First-principles data

HSE06 hybrid DFT gives Si on Hf's site next to Si on Hf's site in HfO2 [Pca21] a total magnetization for charge state q = +1 of 1 μ_B, a total magnetization for charge state q = 0 of 0 μ_B and a total magnetization for charge state q = -2 of 0 μ_B. HSE06 hybrid DFT predicts that an aluminum–magnesium defect pair (Al<sub>Ti</sub>–Mg<sub>Ti</sub>) in rutile (TiO<sub>2</sub>) (remark: sensitive to the host's soft mode) has a total magnetization for charge state q = 0 of 1 μ_B and a total magnetization for charge state q = -3 of 0 μ_B. HSE06 hybrid DFT predicts that a germanium–magnesium defect pair (Ge<sub>Ga</sub>–Mg<sub>Ga</sub>) in beta-Ga<sub>2</sub>O<sub>3</sub> [C2/m, #12] has a total magnetization for charge state q = +1 of 1 μ_B and a total magnetization for charge state q = 0 of 0 μ_B. HSE06 hybrid DFT gives a lanthanum–titanium defect pair (La<sub>Al</sub>–Ti<sub>Al</sub>) in α-Al<sub>2</sub>O<sub>3</sub> a total magnetization for charge state q = +2 of 1 μ_B, a total magnetization for charge state q = +1 of 0 μ_B, a total magnetization for charge state q = 0 of 1 μ_B, a total magnetization for charge state q = -1 of 2 μ_B and a total magnetization for charge state q = -2 of 3 μ_B.